Computed values

ZrTiSr$_{2}$O$_{6}$ (P4/mcc, tetragonal) was studied in r2SCAN, where its calculated band gap E$_{g}$ equals 3.09 eV.